Calculated properties

DFT (r2SCAN) run on YGaAl2N4 (space group Cm) finished: Y-site bond length averaged over the 4 nearest neighbours = 2.169 angstrom